Simulation summary

transition-state theory on r2SCAN+rVV10 gives the reaction AlEt3 → AlEt2* + Et* (AlEt3 = triethylaluminium) at a full inhibitor layer of (dimethylamino)trimethylsilane (bound by SiMe3(NMe2) → SiC5H14N* + ½ H2; 2.0 per nm²), less one molecule per cell, on bare Mo(110) slab (surface cell area 1.54 nm², p = 10 Pa) (remark: not checked against measurements; with estimated vibrations) a lg(A/s⁻¹) for the forward reaction of the adsorbed reactant, T = 250 °C of 13.0 and a log10 of the forward rate constant from the adsorbed state (s⁻¹) at 250 °C of 9.6. r2SCAN meta-GGA gives an O atom (bonded to 2 Ga and 1 Zn at 1.83 to 1.95 Å) in amorphous InGaZnO4 (a-InGaZnO4) (quenched, defect-free, sample ID 1) (remark: such values missed their lab check; a learned potential made the glass) an electric quadrupole coupling constant C_Q of the O-17 nucleus of 4.97 MHz and an electric field gradient asymmetry parameter of 0.59.